DFT results

| crystal | symmetry | method | result | experimental value |
|---|---|---|---|---|
| hexagonal HfLuS2 | #194 | DFT-PBE | shear modulus 83.4 GPa; Young's modulus 203 GPa | - |
| KCaAu2P2 | P-3m1 | DFT-r2SCAN | density 6.41 g/cm³; cohesive energy 3.52 eV/atom; states at Fermi level 0.16 per eV per atom | - |
| tetragonal AlB2Ir5Mg2 | #127 | DFT-r2SCAN | volume 12.9 Å³/atom | - |
| cubic antiperovskite HNa3Te | - | DFT-HSE06 | net magnetic moment 0.00 μB/atom | - |
| triclinic selenium oxybromide | #2 | r²SCAN+D4 | formation energy -0.34 eV/atom | SeOBr2 (phase not stated): formation enthalpy -140 kJ/mol (298.15 K) |
| cubic S3SeZn4 | #215 | r²SCAN+rVV10 | calculated band gap 2.39 eV | - |
| orthorhombic CrCuFeO4 | #74 | r²SCAN+U | density 5.39 g/cm³; energy above competing phases 60 meV/atom; states at Fermi level 0.19 per eV per atom | - |
| hexagonal PdScSn | #190 | DFT-PBE | formation energy -0.85 eV/atom | - |
| monoclinic MgSO3·5H2O | #8 | r²SCAN+rVV10 | density 1.62 g/cm³; energy above competing phases 48 meV/atom; cohesive energy 3.86 eV/atom | - |
| triclinic Al3Li5O10V2 | #1 | r²SCAN+U | density 3.80 g/cm³; energy above competing phases 37 meV/atom | - |
| Gd2Mg3Al | R-3m | DFT-r2SCAN | shear modulus 31.1 GPa; Young's modulus 77 GPa | - |
| cubic Ba2F6Mg | #225 | DFT-r2SCAN | net magnetic moment 0.00 μB/atom | - |